HSEsol gives NbPd3Zn2 in P4/mmm a density of states within about 0.2 eV of the Fermi level of 0.302 states/eV per atom. TASK predicts that HfMoSi in P-62m has a density of states within about 0.2 eV of the Fermi level of 0.919 states/eV per atom. DFT (PBEsol) gives a Hf2Mn3Ga(10-10) slab in P63/mmc (12.7 Å film) a density of states within about 0.2 eV of the Fermi level of 0.963 states/eV per atom, a spin polarisation near the Fermi level of 4.06 % and a largest spin moment on one atom of 3.095 μB. vdW-DF3-opt2 gives Sc3Cu2Al in P4/mmm a density of states within about 0.2 eV of the Fermi level of 0.683 states/eV per atom. r2SCAN+rVV10 gives an AgCrTe2(11-20) slab in R-3m (5.9 Å film) a density of states within about 0.2 eV of the Fermi level of 0.233 states/eV per atom, a spin polarisation near the Fermi level of 96.75 % and a largest spin moment on one atom of 3.557 μB. hybrid DFT (HSE06) gives a Nb6Mo5Ge(001) slab in Immm (6.8 Å film) a density of states within about 0.2 eV of the Fermi level of 0.838 states/eV per atom. DFT (r2SCAN) gives a Sc2O(100) slab in I41/amd (10.9 Å film) a density of states within about 0.2 eV of the Fermi level of 0.706 states/eV per atom. DFT (PBEsol) predicts that a ScZrSi(100) slab in P4/nmm (8.0 Å film) has a density of states within about 0.2 eV of the Fermi level of 1.001 states/eV per atom. optB86b-vdW predicts that a Hf2Rh2Au(100) slab in P4/mbm (11.0 Å film) (remark: doubtful) has a density of states within about 0.2 eV of the Fermi level of 0.543 states/eV per atom. vdW-DF2 predicts that CoAgCu in C2/m has a density of states within about 0.2 eV of the Fermi level of 0.790 states/eV per atom, a spin polarisation near the Fermi level of -56.55 % and a largest spin moment on one atom of 1.530 μB. r2SCAN+rVV10 gives a Ti2TaFe(110) slab in P4/mmm (8.4 Å film) a density of states within about 0.2 eV of the Fermi level of 0.890 states/eV per atom. vdW-DF3-opt1 gives a (11-20)-cut slab of Ru2Co2NiAl5 (about 8 Å thick (on the ordered crystal's own axes)) a density of states within about 0.2 eV of the Fermi level of 0.703 states/eV per atom. r2SCAN+SOC predicts that WNi3Zn2 in P4/mmm has a density of states within about 0.2 eV of the Fermi level of 0.541 states/eV per atom. DFT (PBEsol) predicts that the (11-20) surface of BaPtZn in P-6m2 (4.4 Å film) (remark: doubtful) has a density of states within about 0.2 eV of the Fermi level of 0.399 states/eV per atom. hybrid DFT (HSE06) gives a (11-20) film of Ca2Mg2Cu (about 8 Å thick (on the ordered crystal's own axes), with Ba for the outermost Ca) (remark: doubtful) a density of states within about 0.2 eV of the Fermi level of 0.675 states/eV per atom. DFT (r2SCAN) predicts that an Au5In2(001) slab in C2/c (11.3 Å film) has a density of states within about 0.2 eV of the Fermi level of 0.313 states/eV per atom. DFT (PBEsol) predicts that Mg2Pd3Zn in P4/mmm has a density of states within about 0.2 eV of the Fermi level of 0.262 states/eV per atom, a shear modulus (Hill average) of 52.90 GPa, a Young's modulus (Hill average) of 138.6 GPa, an elastic constant C11 of 192.1 GPa, an elastic constant C12 of 72.70 GPa and an elastic constant C13 of 105.0 GPa. DFT (r2SCAN) gives ThPd2Ge2 in I4/mmm a density of states within about 0.2 eV of the Fermi level of 0.426 states/eV per atom. DFT (PBEsol) gives a FeNi2(110) slab in I4/mmm (8.7 Å film) a density of states within about 0.2 eV of the Fermi level of 0.967 states/eV per atom, a spin polarisation near the Fermi level of -58.06 % and a largest spin moment on one atom of 2.963 μB. DFT (PBEsol) predicts that the (10-10) surface of Hf2NiAsP in P63/mmc (9.8 Å film) has a density of states within about 0.2 eV of the Fermi level of 0.431 states/eV per atom. DFT (LDA) gives a HfNbSn(001) slab in I4/mmm (7.6 Å film) a density of states within about 0.2 eV of the Fermi level of 0.620 states/eV per atom. SOGGA gives a LaScNi2Ga2(10-10) slab in P-3m1 (14.7 Å film) (remark: doubtful: the cells may differ in a second way, such as a distortion that only some of them made, so their differences needn't come from the stated change) a density of states within about 0.2 eV of the Fermi level of 0.752 states/eV per atom. DFT (r2SCAN) predicts that a Sr3Al2Si2(010) slab in Immm (11.9 Å film) has a density of states within about 0.2 eV of the Fermi level of 0.397 states/eV per atom. DFT (r2SCAN) gives a GaAl2PAs2(001) slab in Immm (11.3 Å film) a density of states within about 0.2 eV of the Fermi level of 0.238 states/eV per atom.